Calculated properties

tetragonal SrMo2O4 (I41/amd) by r2SCAN+U -> net magnetic moment 0.00 μB/atom
cubic LiY6S8 (Fm-3m) by r2SCAN meta-GGA -> density 4.00 g/cm³, energy above competing phases 14 meV/atom, cohesive energy 5.62 eV/atom, states at Fermi level 0.17 per eV per atom